the reaction CHCN* → CHC* + N* on Al/Cu-terminated θ-CuAl2(101) by optB88-vdW//rev-vdW-DF2 (remark: the same calculation in rev-vdW-DF2 missed its lab check; the surface itself rearranges) => activation barrier relative to the adsorbed reactant 1.09 eV
CH3C(CH3)NCCH2(ads) → CH3CCH3(ads) + CH2CN(ads) on η2-phase CuAl(001), Al/Cu-terminated, Miller indices referred to axes b < c < a by optB88-vdW//rev-vdW-DF2 (remark: the same calculation in rev-vdW-DF2 missed its lab check) => activation barrier relative to the adsorbed reactant 1.06 eV
elementary step SiHCl3* → SiCl3* + H* on the Si termination of tetragonal WSi2(112) at 12.9 nm⁻² O precoverage, 1.24 nm² cell by optB88-vdW//rev-vdW-DF2 (remark: the same calculation in rev-vdW-DF2 missed its lab check on clean surfaces' barriers; the surface itself rearranges; may include a further rebuilding of the surface) => activation barrier relative to the adsorbed reactant 1.26 eV, activation energy of the reverse reaction from the separately adsorbed products 1.58 eV, transition-state level on the energy profile, with the gas-phase reactant as zero 0.60 eV, ΔΔE_TS (covered − clean, each vs. gas phase) 0.59 eV
Rh(100) surface reaction cyclo[CH(O)CHCH2CH2CHCH]* → 1,3-cyclohexadiene* + O*, chd: 1,3-cyclohexadiene by r²SCAN+rVV10//rev-vdW-DF2 (remark: the same calculation in rev-vdW-DF2 missed its lab check) => activation barrier relative to the adsorbed reactant 0.97 eV
dissociation of adsorbed CH2CH(CH2)O into adsorbed CH2CHCH2 and O on Ir(100) by r²SCAN+rVV10//rev-vdW-DF2 (remark: the same calculation in rev-vdW-DF2 missed its lab check) => activation barrier relative to the adsorbed reactant 0.70 eV
decomposition of surface-bound Mo(CO)2 to surface-bound Mo(CO) and CO on silicon-terminated Mo5Si3(110) by RPBE//rev-vdW-DF2 (remark: only an estimate, as no saddle converged) => activation barrier relative to the adsorbed reactant 0.78 eV
SiH3N(CH3)2* → SiH2N(CH3)2* + H* on the Si-terminated TaSi2(10-12) surface with 7.9 CH3O/nm² preadsorbed, 1.53 nm² cell by optB88-vdW//rev-vdW-DF2 (remark: the same calculation in rev-vdW-DF2 missed its lab check on clean surfaces' barriers; the surface itself rearranges; the layer rearranges into a lower form than its reference; an adsorbed state may be short-lived; it may split as it lands; the layer has a lower arrangement that the search missed; counts from the reactant's rearranged layer; the top may be too high, as its layer is in a higher form than the reactant's; the search may have missed a lower arrangement of the layer; may include a further rebuilding of the surface) => activation barrier relative to the adsorbed reactant 1.46 eV
reaction Ru(EtCp)(dmpd)* → Ru(CH3C(CH2)CHC(CH2)CH2)(EtCp)* + H* on Ru(10-15) precovered with 11.8 H per nm², 1.69 nm² cell, dmpd: 2,4-dimethylpentadienyl by r²SCAN+rVV10//rev-vdW-DF2 (remark: the same calculation in rev-vdW-DF2 missed its lab check on clean surfaces' barriers) => activation barrier relative to the adsorbed reactant 0.64 eV, transition-state level on the energy profile, with the gas-phase reactant as zero -2.66 eV
surface reaction Si2H6(ads) → 2 SiH3(ads) on Si-terminated tetragonal MoSi2(112) with 4.8 Cl per nm² coadsorbed, 1.24 nm² cell by r²SCAN+rVV10//rev-vdW-DF2 (remark: the same calculation in rev-vdW-DF2 missed its lab check on clean surfaces' barriers; the surface itself rearranges; the layer rearranges into a higher form than its reference, and a lower one may exist; DFT didn't follow the whole path; further bonds break past the saddle) => activation barrier relative to the adsorbed reactant 0.82 eV, activation energy of the reverse reaction from the separately adsorbed products 1.32 eV, transition-state level on the energy profile, with the gas-phase reactant as zero 0.49 eV, ΔΔE_TS (covered − clean, each vs. gas phase) 0.34 eV
elementary step SiH3OC(CH3)(CHC(CH3)(O))(ads) → acac(ads) + SiH3(ads) on the Pt(111) surface, acac: acetylacetonate by optB88-vdW//rev-vdW-DF2 (remark: the same calculation in rev-vdW-DF2 missed its lab check; a lower, chelated state may have been missed; the path may rise further; it probably has a faster way to split; only an estimate, as no saddle converged; further bonds break past the saddle; the top lies below the separated reactants or products) => activation barrier relative to the adsorbed reactant -0.02 eV
the reaction SiH2Cl2* → SiH2Cl* + Cl* on Si-terminated CoSi2(111) precovered with 1.8 PF3 per nm², 1.12 nm² cell by rev-vdW-DF2 (remark: this method missed its lab check on clean surfaces' barriers) => activation barrier relative to the adsorbed reactant 0.70 eV, activation energy of the reverse reaction from the separately adsorbed products 1.27 eV, transition-state level on the energy profile, with the gas-phase reactant as zero 0.28 eV
dissociation of adsorbed cyclo[CH2CH2CH2CH2CH] into cyclo[CH2CH2CH2CHCH]* and H* on Hf/N-terminated HfN(100) by RPBE//rev-vdW-DF2 => activation barrier relative to the adsorbed reactant 1.10 eV
reaction Ti(CH3NCH2)(N(CH3)2)Cl2* → Ti(N(CH3)2)Cl2* + CH3NCH2* on Si/Ti-terminated Ti5Si3(0001) by r²SCAN+rVV10//rev-vdW-DF2 (remark: the same calculation in rev-vdW-DF2 missed its lab check; run without spin, with rev-vdW-DF2's change with spin added; the program warned about an electronic state) => activation barrier relative to the adsorbed reactant 0.09 eV
Al(CH3CH(CH2)CH3)3 → Al(CH3CH(CH2)CH3)2 + CH3CH(CH2)CH3 (all species adsorbed, RuAl(110), Al/Ru termination) by rev-vdW-DF2 (remark: this method missed its lab check) => activation barrier relative to the adsorbed reactant 0.17 eV, transition-state level on the energy profile, with the gas-phase reactant as zero -2.50 eV
dissociation of adsorbed Al(CH3)Cl2 into adsorbed Al(CH3)Cl and Cl on Co(0001) by r²SCAN+rVV10//rev-vdW-DF2 (remark: the same calculation in rev-vdW-DF2 missed its lab check; a bond is so stretched that an adsorbate may be little more than its pieces; further bonds break past the saddle; the top lies below the separated reactants or products) => activation barrier relative to the adsorbed reactant -0.02 eV
reaction MoO2(acac)2* → MoO2(acac)* + acac* on Mo(110) precovered with 1.1 acac per nm², 1.75 nm² cell, acac: acetylacetonate by RPBE//rev-vdW-DF2 (remark: the program warned about an electronic state; the barrier may be far too high, as the path may not begin at the reactant's lowest pose; the search may have missed a lower arrangement of the layer) => activation barrier relative to the adsorbed reactant 0.37 eV